First-principles data

* bare W(110) surface, surface W atom (bonded to 10 W, and to 2 C and Ru of the adsorbate; 0.1 Å above the adsorbate-free surface's top heavy atom) beside intact adsorbed (2,4-dimethylpentadienyl)(ethylcyclopentadienyl)ruthenium, surface concentration Γ = 0.88 nm⁻²: PBEsol ΔSCF on r²SCAN+rVV10 geometries (remark: its lab check passed, but had no case like this; partly dissociated, with a bond stretched by over 18%) W 4f7/2 core-level binding energy relative to EF (calibrated against one experimental peak) 31.36 eV, XPS chemical shift of W 4f7/2 from the substrate component -0.03 eV